{"formula": "Mg3HfCu8 intermetallic", "sg": "P3m1, No. 156", "case": "(01-13) facet", "xc": "DFT-r2SCAN", "surface energy [J/m2]": 1.55}
{"formula": "hafnium germanide (Hf3Ge)", "sg": "P42/n, No. 86", "xc": "DFT-PBEsol", "volume [Å³/atom]": 19.7}